## C10H10Br4N2Zn (P21/c)
r2SCAN+D3(BJ)-ATM results
volume: 13.6 Å³ per atom

## Mn8Al (I4/mmm)
PBEsol+DMFT results
largest lasting moment of a d shell in the paramagnet: 1.380 μB
largest instantaneous moment of a d shell: 2.366 μB
mass enhancement of the quasiparticles: 2.431

## SrFeAlSe4 (P4/nbm)
GGA-PBEsol results
density of states within about 0.4 eV of the Fermi level: 0.433 states/eV per atom
spin polarisation near the Fermi level: -9.68 %
largest spin moment on one atom: 3.453 μB
magnetocrystalline anisotropy (positive for an easy axis): -0.173 meV/atom
magnetocrystalline anisotropy per volume (positive for an easy axis): -1.084 MJ/m³
orbital moment of the most magnetic element: 0.069 μB

## Ga4Al3N7 (R3m)
r2SCAN+rVV10 results
hole mass (harmonic mean over directions): 0.761 m_e

## Zr2FePd (P4/mmm), 120° spin-spiral state
WC results
density of states within about 0.4 eV of the Fermi level: 1.028 states/eV per atom

## RbKN6 (I422)
GGA-PBEsol results
lowest optical phonon at the zone centre (negative if imaginary): 80.00 cm⁻¹
mean electronic relative permittivity: 2.602
long-wavelength refractive index (mean over directions): 1.613
birefringence (extraordinary less ordinary index): -0.226

## TaNb3AsP3 (Cm), under biaxial strain of -3% in the (001) plane
PET-MAD-S 1.6 (machine-learned potential) results
energy relative to the unstrained cell: 28.23 meV/atom
mean in-plane stress, positive in tension: -9.513 GPa

## AgCoRhF6 (P312)
GGA-PBEsol results
onset of strong absorption (10 per μm): 1.783 eV
reflectance at 589 nm: 11.97 %
refractive index at 589 nm: 1.760
extinction coefficient at 589 nm: 0.616
refractive index at 193 nm: 2.138